Computed values

The ligand transfer F* + SiI(CH3)3 → I* + SiF(CH3)3, which hands I to the added Al atom (originally bonded to 5 F) on α-AlF3(01-12) with one added AlF3 unit (1.92 nm² cell) was studied in ωB97M-V//r²SCAN+rVV10 (remark: r2SCAN+rVV10 missed its lab check on barriers; a higher saddle may lie on the way; a lower path may exist; the barrier may be largely the molecule's release from another site; the product has a lower form), where its overall barrier including desorption (largest rise from any state to a later one) equals 1.82 eV. Within ωB97X-D3(BJ), the bimolecular gas-phase addition step HI + MoOCl3 → Mo(OH)Cl3I is found to have a Hirshfeld charge on Mo in the product of 0.67 e.